Simulation summary

- GdVO3 (gadolinium vanadium oxide) (space group No. 62): r²SCAN density 7.40 g/cm³, energy above competing phases -65 meV/atom, cohesive energy 6.69 eV/atom; vs observed: density = 7.41 g/cm³ (perovskite, from unit-cell volume)